First-principles data

Q: What does r²SCAN give for Zn3AgBa4 in Pmm2 (remark: metallic, and in good metals electrons carry most of the heat)?
A: The bulk over shear modulus is 4.16, the longitudinal sound speed is 2.39 km/s, the transverse sound speed is 1.02 km/s, the mean sound speed is 1.15 km/s, the Debye temperature is 105 K and the minimum lattice thermal conductivity is 0.23 W/(m K).

Q: What does r2SCAN+rVV10 give for RbNdS2 in R-3m?
A: The distance to the next valence band is 0.00 eV.

Q: What does r²SCAN give for CoMo3B3 in Cmcm?
A: The interband ε2 (0.5 eV) is 96, the interband ε2 (0.75 eV) is 63, the interband ε2 (1 eV) is 53, the interband ε2 (1.25 eV) is 44, the interband ε2 (1.5 eV) is 36 and the interband ε2 (2 eV) is 28.

Task: estimate the r²SCAN result for MnHgCu2S4 in I-42m.
Answer: nearest neighbours (Cu–S) 2.27 Å, nearest neighbours (Mn–S) 2.29 Å and nearest neighbours (Hg–S) 2.56 Å

Task: estimate the r2SCAN+rVV10 result for Gd6BCl12 in R-3.
Answer: electrons per atom (filled shells, Gd 5d) 1.6, band centre from the valence band top (filled shells, Gd 5d) -4.30 eV, electrons per atom (filled shells, Gd 4f) 7.1, band centre from the valence band top (filled shells, Gd 4f) -6.14 eV, electrons per atom (filled shells, B 2p) 2.7 and band centre from the valence band top (filled shells, B 2p) -1.42 eV

Task: estimate the r²SCAN result for In4Ni2MgCa in Amm2.
Answer: states at the Fermi level per eV per atom of its element (Ca 3d) 0.28, states at the Fermi level per eV per atom of its element (Ni 3d) 0.45, states at the Fermi level per eV per atom of its element (In 5s) 0.045 and states at the Fermi level per eV per atom of its element (In 5p) 0.37

Q: What does r²SCAN give for RuNi2Nb in P4/mmm?
A: The states at the Fermi level is 0.65 per eV per atom.

Task: estimate the r²SCAN result for MgRh7 in Fm-3m.
Answer: nearest neighbours (Mg–Rh) 2.70 Å and nearest neighbours (Rh–Rh) 2.70 Å

Task: estimate the r2SCAN+U result for Ce2Rb5Cl12 in C2/m.
Answer: band centre from the Fermi level (filled shells, Cl 3p) -2.02 eV

Q: What does r²SCAN give for In8Au3Ba3 in Immm?
A: The interband ε2 (3 eV) is 11 and the interband ε2 (5 eV) is 4.3.

Q: What does r²SCAN give for Nb12CuSn3 in Pmmm?
A: The resistivity times mean free path along worst axis is 17.2 ×10⁻¹⁶ Ω m².

Task: estimate the r²SCAN result for Li2K2GeO4 in P-1.
Answer: distance to the next valence band 0.03 eV

Task: estimate the r²SCAN result for CuNi3 in Cmmm.
Answer: plasma frequency 6.86 eV, rms Fermi velocity 4.49 ×10⁵ m/s, resistivity times mean free path 5.74 ×10⁻¹⁶ Ω m², lowest plasma frequency 6.16 eV, highest plasma frequency 7.35 eV and resistivity times mean free path along best axis 4.61 ×10⁻¹⁶ Ω m²

Q: What does r²SCAN give for Sr2B5O9(OH)·H2O in P1?
A: The r2SCAN gap without the coupling is 5.75 eV.

Task: estimate the r2SCAN+U result for Cr2BiSrO6 in P1.
Answer: elastic constant (C45) 2.1 GPa, elastic constant (C46) -3.7 GPa and elastic constant (C56) -1.4 GPa

Task: estimate the r2SCAN+rVV10 result for BaAl2Te4 in I4/m.
Answer: hole mass (in the ab plane) 1.0 m_e and hole mass (along c) 0.60 m_e